Computed values

compound; symmetry; case; theory; result
orthorhombic Ru1 Ti3 (010); Immm; 13.3 Å slab; r2SCAN+SOC; work function 4.50 eV
trigonal C3 Ta2 Ti1; P-3m1; neutral V_Ti, periodic cell with 48 atoms; r2SCAN; electronic DOS in a window of about ±0.4 eV centered on the Fermi energy 0.259 states/eV per atom
tetragonal Cd1 Hg1 Mg2 Te4; I-4; -; r2SCAN; computed band gap 1.59 eV
tetragonal Ga1 Mn1 V1; I4mm; neutral v_Ga, periodic cell with 27 atoms; r2SCAN; "average outward relaxation of the first-neighbor shell around the defect -0.018 angstrom; largest displacement magnitude among host-lattice atoms 0.100 angstrom"